According to HSE06, NaLiAg4Cl6 in Cmmm (remark: doubtful: it includes the strain energy of another functional's geometry) has an enthalpy of mixing ΔH_mix from the I4/mmm end members NaAg₂Cl₃ and LiAg₂Cl₃ of 1.016 meV/atom.